Calculated properties

HSE06 gives cubic MgHfAuZn (F-43m) an elastic constant C44 of 69.58 GPa, a Poisson's ratio (Hill average) of 0.314, a longitudinal speed of sound in a polycrystal of 3.990 km/s, a transverse speed of sound in a polycrystal of 2.079 km/s and an elastic Debye temperature of 264.2 K.
vdW-DF3-opt1 predicts that tetragonal ordered Mg₀.₅Hg₀.₅Te (P-4m2) ((001)-plane biaxial strain: -0.5%) (remark: without LO-TO splitting) has a highest zone-center phonon frequency of 251 cm⁻¹.
HSE06 predicts that Ca2AgAlTe4 (I-42m) has a computed band gap of 2.44 eV.
r2SCAN gives orthorhombic niobium digermanide (Fddd) a density of states within about 0.2 eV of the Fermi level of 0.342 states/eV per atom.